DFT results

PBEsol run on otherwise H-covered Si(110), band of the rock of SiH2 bonded to Cl and Ge (one mode per cell) at the reacting site after the step SiH2Cl2(g) → SiH2Cl* + Cl* (at two bonded surface atoms (bare Ge and bare Ge)), 1.3 nm² cell (remark: the product may have lower forms) finished: harmonic frequency = 451 cm^-1